Computed values

We ran r2SCAN+rVV10 on polar orthorhombic (Pca21) HfO2 with Y on 6.25% of the cation sites and compensating vacancies on 1.56% of the O sites ((001) film at -3% biaxial strain, one quasi-random Hf30Y2O63 cell) and found that its mean Bader charge of Y is 2.23 e, its mean Bader charge of Hf is 2.72 e and its mean Bader charge of O is -1.36 e.

We ran r2SCAN+rVV10 on HfO$_2$ in the orthorhombic Pbcn structure with 3.12% Y and 3.12% Ta substitution on the cation sublattice (stress-free, Hf$_{30}$YTaO$_{64}$ SQS supercell, one configuration) and found that its mean Bader charge of Y is 2.27 e, its mean Bader charge of Hf is 2.74 e, its mean Bader charge of Ta is 3.05 e and its mean Bader charge of O is -1.37 e.

We ran r2SCAN+rVV10 on polar o-ZrO$_2$ with 6.25% of the cations replaced by Y and 1.56% of the O sites left vacant as compensation (epitaxially strained to the (111) plane of the polar phase at +2% biaxial strain, in its own lowest-energy orientation, single Zr$_{30}$Y$_2$O$_{63}$ SQS) and found that its mean Bader charge of Y is 2.25 e, its mean Bader charge of Zr is 2.69 e and its mean Bader charge of O is -1.35 e.

When monoclinic (P21/c) Hf0.5Zr0.5O2 with Y on 9.38% of the cation sites and P on 9.38% of the cation sites (stress-free, one quasi-random Hf13Zr13Y3P3O64 cell) is calculated with r2SCAN+rVV10 (remark: a more distorted form of the stress-free monoclinic phase is lower), the mean Bader charge of Y is 2.24 e, the mean Bader charge of Hf is 2.71 e, the mean Bader charge of Zr is 2.68 e, the mean Bader charge of P is 3.78 e and the mean Bader charge of O is -1.38 e.

We ran r2SCAN+rVV10 on antipolar orthorhombic (Pbca) HfO$_2$ doped with 12.5 cat.% Y, charge-compensated by oxygen vacancies on 3.12% of the O sites (stress-free, Hf$_{28}$Y$_4$O$_{62}$ SQS supercell, one configuration) and found that its mean Bader charge of Y is 2.25 e, its mean Bader charge of Hf is 2.72 e and its mean Bader charge of O is -1.37 e.

When polar orthorhombic (space group No. 29) Hf$_{0.5}$Zr$_{0.5}$O$_2$ co-substituted with Y (6.25% of cation sites) and Ti (3.12% of cation sites) plus compensating O-site vacancies (1.56% of O sites) (stress-free, Zr$_{15}$Hf$_{14}$Y$_2$TiO$_{63}$ SQS supercell, one configuration) is calculated with r2SCAN+rVV10, the mean Bader charge of Y is 2.25 e, the mean Bader charge of Hf is 2.73 e, the mean Bader charge of Zr is 2.69 e, the mean Bader charge of Ti is 2.32 e and the mean Bader charge of O is -1.35 e.

When antipolar orthorhombic (Pbca) HfO2 with Y on 6.25% of the cation sites, Si on 3.12% of the cation sites and compensating vacancies on 1.56% of the O sites (stress-free, one quasi-random Hf29Y2SiO63 cell) is calculated with r2SCAN+rVV10, the mean Bader charge of Y is 2.25 e, the mean Bader charge of Hf is 2.73 e, the mean Bader charge of Si is 3.30 e and the mean Bader charge of O is -1.38 e.

We ran r2SCAN+rVV10 on Y,Si-codoped t-ZrO$_2$ (P42/nmc) with 12.5% Y and 6.25% Si on the cation sublattice and 3.12% of O sites vacant for charge compensation (stress-free, Zr$_{26}$Y$_4$Si$_2$O$_{62}$ SQS supercell, one configuration) and found that its mean Bader charge of Y is 2.26 e, its mean Bader charge of Zr is 2.69 e, its mean Bader charge of Si is 3.31 e and its mean Bader charge of O is -1.38 e.